First-principles data

Formula & Space group & System & Method & Remark & Result \\
\hline
orthorhombic Ni$_{2}$Si (dinickel silicide) & Pnma & titanium impurity atoms dissolved, chemical-potential range limited by precipitation of the pure elements or by vacancies forming spontaneously, without other compounds as competing phases & PBEsol on r²SCAN geometries & the same calculation in r2SCAN missed its lab check & equilibrium activation energy of diffusion by Ni vacancies, from its most stable site (Ni-rich) 4.26 eV; equilibrium activation energy of diffusion by Ni vacancies, from its most stable site (Si-rich) 1.79 eV \\
trigonal Al$_{3}$Ni$_{2}$ & P$\bar{3}$m1 & tungsten impurity atoms dissolved, chemical-potential range limited by precipitation of the pure elements or by vacancies forming spontaneously, without other compounds as competing phases & r²SCAN & this method missed its lab check; this route is in doubt & equilibrium activation energy of diffusion by Ni vacancies, from its most stable site (Ni-rich) 6.17 eV; equilibrium activation energy of diffusion by Ni vacancies, from its most stable site (Al-rich) 2.16 eV \\
cubic Ni$_{3}$Si (trinickel silicide) & Pm$\bar{3}$m & iron impurity atoms dissolved, chemical-potential range limited by precipitation of the pure elements or by vacancies forming spontaneously, without other compounds as competing phases & RPBE on r²SCAN geometries & the same calculation in r2SCAN missed its lab check; this route is in doubt & equilibrium activation energy of diffusion by Ni vacancies, from its most stable site (Ni-rich) 2.82 eV; equilibrium activation energy of diffusion by Ni vacancies, from its most stable site (Si-rich) 1.76 eV \\
cubic NiAl (nickel monoaluminide) & Pm$\bar{3}$m & scandium impurity atoms dissolved, chemical-potential range limited by precipitation of the pure elements or by vacancies forming spontaneously, without other compounds as competing phases & r²SCAN & this method missed its lab check; this route is in doubt & equilibrium activation energy of diffusion by Ni vacancies, from its most stable site (Ni-rich) 6.65 eV; equilibrium activation energy of diffusion by Al vacancies, from its most stable site (Ni-rich) 2.84 eV; equilibrium activation energy of diffusion by Ni vacancies, from its most stable site (Al-rich) 3.48 eV; equilibrium activation energy of diffusion by Al vacancies, from its most stable site (Al-rich) 3.89 eV \\